The reaction C9H13O3Si* + H2O → SiPh(OMe)3 + OH* at a full inhibitor layer of trimethoxy(phenyl)silane (bound by SiPh(OMe)3 → SiC9H13O3* + ½ H2; 1.3 per nm²) on pristine W(110) (1.48 nm² cell, gas at 10 Pa) was studied in transition-state theory on rev-vdW-DF2//r2SCAN+rVV10 (remark: r2SCAN+rVV10 missed its lab check on layers' densities and losses; a higher saddle may lie on the way; crowded by its periodic images; some of the layer's molecules broke further as it was packed), where its log k_b (base 10, backward reaction, s⁻¹) at 250 °C equals 0.4 and its base-10 logarithm of the reactive sticking coefficient, 250 °C equals -12.1.
The reaction HfCl4 → HfCl3* + Cl* at a full inhibitor layer of pyridine (bound by pyridine → C5H4N* + ½ H2; 5.2 per nm²) on clean distorted cubic-phase TaN(100) (1.54 nm² cell, gas at 10 Pa) was studied in transition-state theory on optB88-vdW//r2SCAN+rVV10 (remark: not checked against measurements; from a constrained structure, not a true saddle; the ideal slab's distortion is peculiar to this cell; the reference layer relaxed to a lower form; the top may be a constrained point on the way into the layer; with estimated vibrations), where its log k_b (base 10, backward reaction, s⁻¹) at 250 °C equals 7.6.
The reaction MoO2Cl2 → MoO2Cl* + Cl* at a full inhibitor layer of (dimethylamino)trimethylsilane (bound by SiMe3(NMe2) → SiC5H14N* + ½ H2; 2.2 per nm²), less one molecule per cell, on pristine Ru(10-10) (0.92 nm² cell, gas at 10 Pa) was studied in transition-state theory on optB88-vdW//r2SCAN+rVV10 (remark: not checked against measurements; its electronic state is in doubt; r2SCAN+rVV10's magnetism here may be an artefact; with estimated vibrations), where its log k_b (base 10, backward reaction, s⁻¹) at 400 °C equals 9.7 and its log10 of the site-normalized forward reaction rate in s⁻¹ at 400 °C, treating the reaction as irreversible equals 4.2.
The reaction C2H2N3* + H2 → triazole + H* at a full inhibitor layer of 1,2,4-triazole (bound by triazole → C2H2N3* + ½ H2; 5.4 per nm²) on pristine Cu(111) (1.48 nm² cell, gas at 10 Pa) was studied in transition-state theory on r2SCAN+rVV10 (remark: this method missed its lab check on layers' densities and losses; a higher saddle may lie on the way; a lower path may exist; an unconfirmed saddle; with estimated vibrations), where its log k_b (base 10, backward reaction, s⁻¹) at 250 °C equals 4.1 and its base-10 logarithm of the reactive sticking coefficient, 250 °C equals -11.4.
The reaction Hf(NEtMe)4 → HfC12H32N4(H)* (in which the surface's O-H bond parts, with what it took from the surface in brackets; Hf(NEtMe)4 = tetrakis(ethylmethylamido)hafnium) at a full inhibitor layer of aniline (bound by aniline + OH* → C6H6N* + H2O; 4.2 per nm²), less one molecule per cell, on non-crystalline HfO₂ with 6.7 surface OH groups per square nanometer (1.19 nm² cell, gas at 10 Pa) was studied in transition-state theory on ωB97M-V//r2SCAN+rVV10 (remark: not checked against measurements; one patch of a glass that a learned potential made; with estimated vibrations), where its log k_b (base 10, backward reaction, s⁻¹) at 250 °C equals 9.1.
Within transition-state theory on rev-vdW-DF2//r2SCAN+rVV10, the reaction Mn(EtCp)2 → Mn(EtCp)* + EtCp* (Mn(EtCp)2 = bis(ethylcyclopentadienyl)manganese) on clean (100)-oriented TiN surface (1.16 nm² cell, gas at 10 Pa) (remark: this method missed its lab check on sticking probabilities; a higher saddle may lie on the way; a lower path may exist; a structure isn't fully relaxed; crowded by its periodic images) is found to have a log k_b (base 10, backward reaction, s⁻¹) at 250 °C of 0.7.
Within transition-state theory on rev-vdW-DF2//r2SCAN+rVV10, the reaction C12H28NSi* → CH2* + C11H26NSi* at a full inhibitor layer of (dimethylamino)dimethyl(octyl)silane (bound by SiMe2(nOct)(NMe2) → SiC12H28N* + ½ H2; 2.6 per nm²) on pristine Mo(110) (1.54 nm² cell) (remark: r2SCAN+rVV10 missed its lab check on layers' densities and losses; an unconfirmed saddle; the products may lie far above their lowest places; with estimated vibrations) is found to have a log k_b (base 10, backward reaction, s⁻¹) at 250 °C of 7.7.
The reaction Ru(tmm)(CO)3 → Ru(tmm)(CO)2* + CO (Ru(tmm)(CO)3 = tricarbonyl(trimethylenemethane)ruthenium) at a full inhibitor layer of pyridine (bound by pyridine → C5H4N* + H*; 2.0 per nm²) on a-MoO₃ with 4.1 OH/nm² (Mo native oxide model) (1.46 nm² cell, gas at 10 Pa) was studied in transition-state theory on rev-vdW-DF2//r2SCAN+rVV10 (remark: not checked against measurements; its electronic state is in doubt; one patch of a glass that a learned potential made; with estimated vibrations), where its log k_b (base 10, backward reaction, s⁻¹) at 250 °C equals 9.5, its −k_B d ln k_des/d(1/T) of the gaseous product at 250 °C equals 0.25 eV, its log10(k_des/s⁻¹) of the gaseous product at 250 °C equals 11.8 and its base-10 logarithm of the reactive sticking coefficient, 250 °C equals -13.4.
Within transition-state theory on rev-vdW-DF2//r2SCAN+rVV10, the reaction [C4H9S]* + HfCl4 → Cl* + [C4H9S]HfCl3* at a full inhibitor layer of butanethiol (bound by BuSH + OH* → C4H9S* + H2O; 5.5 per nm²) on OH-terminated wurtzite ZnO(0001) with a bridging hydroxyl density of 5.6 nm⁻² (1.44 nm² cell, gas at 10 Pa) (remark: not checked against measurements; from a constrained structure, not a true saddle; in the adsorbed product the ligand only bridges to the surface; other bonds change too; the polar slab has an unscreened field; the top may be a constrained point on the way into the layer; the top of the way in, as none of the reaction's own was located; with estimated vibrations) is found to have a log k_b (base 10, backward reaction, s⁻¹) at 250 °C of 0.9.
The reaction O-H* + Ru(acac)2(CO)2 → O-Ru(acac)(CO)2* + Hacac (Ru(acac)2(CO)2 = bis(acetylacetonato)dicarbonylruthenium) at a full inhibitor layer of acetic acid (bound by AcOH + OH* → C2H3O2* + H2O; 0.7 per nm²) on methylated a-SiO₂ representing SiOCH, with surface densities of 2.8 nm⁻² for Si-CH₃ and 1.4 nm⁻² for OH (1.45 nm² cell, gas at 10 Pa) was studied in transition-state theory on r2SCAN+rVV10 (remark: not checked against measurements; from a constrained structure, not a true saddle; one patch of a glass that a learned potential made; the slab may have a lower form; the top may be a constrained point on the way into the layer; with estimated vibrations), where its log k_b (base 10, backward reaction, s⁻¹) at 250 °C equals 8.3 and its base-10 logarithm of the reactive sticking coefficient, 250 °C equals -17.7.
The reaction O-H* + RuO4 → O-RuO3(OH)* on amorphous Al2O3 with 7.2 OH per nm² (1.11 nm² cell, gas at 10 Pa) was studied in transition-state theory on HSE06-D3(BJ)//r2SCAN+rVV10 (remark: r2SCAN+rVV10 missed its lab check on sticking probabilities; its electronic state is in doubt; one patch of a glass that a learned potential made; the slab has a lower form), where its log k_b (base 10, backward reaction, s⁻¹) at 250 °C equals 5.7.
Within transition-state theory on optB88-vdW//r2SCAN+rVV10, the reaction Ru(acac)2(CO)2 → Ru(acac)(CO)2* + acac* (Ru(acac)2(CO)2 = bis(acetylacetonato)dicarbonylruthenium) on hydroxylated m-ZrO₂(-111) surface (4.5 bridging OH/nm²) (1.33 nm² cell, gas at 10 Pa) (remark: r2SCAN+rVV10 missed its lab check on sticking probabilities; a higher saddle may lie on the way) is found to have a log k_b (base 10, backward reaction, s⁻¹) at 250 °C of 0.4.
Within transition-state theory on rev-vdW-DF2//r2SCAN+rVV10, the reaction O-H* + HfCp(NMe2)3 → O-Hf(C5H5)(NMe2)2* + HNMe2 (HfCp(NMe2)3 = (cyclopentadienyl)tris(dimethylamido)hafnium) on hydroxylated hexagonal La₂O₃(0001) slab with a surface OH concentration of 10.0 nm⁻² (1.20 nm² cell, gas at 10 Pa) (remark: this method missed its lab check on sticking probabilities; the slab has a lower form; the surface has many forms, and lower ones may exist) is found to have a log k_b (base 10, backward reaction, s⁻¹) at 250 °C of 5.5 and a base-10 logarithm of the reactive sticking coefficient, 250 °C of -2.3.